First-principles data

Task: estimate the r2SCAN+rVV10 result for substitutional Bi on the Sn site (site 1 of 2) in tetragonal As₄BeSn₂Zn in I4̄, tetragonal (1 in 10).
Answer: cell spin magnetic moment 1 μB and largest on-site spin moment 0.097 μB

Q: What does BLYP give for the (110) face of cubic IrNiSi in F4̄3m, cubic (11.5 Å film) (remark: doubtful: it includes the strain energy of another functional's geometry)?
A: The specific surface energy is 1.37 J m⁻².

Q: What does DFT (LDA) give for substitutional Au on the Rh site in orthorhombic MnRhSi in Pnma, orthorhombic (1 in 8) (remark: doubtful: it includes the strain energy of another functional's geometry)?
A: The ΔE_sub is 1.51 eV.

Q: What does DFT-HSE06 give for the neutral N vacancy in orthorhombic BN₂Ti₄ in Cmcm, orthorhombic (42-atom cell)?
A: The DOS near EF (about ±0.4 eV) is 0.326 states/eV per atom.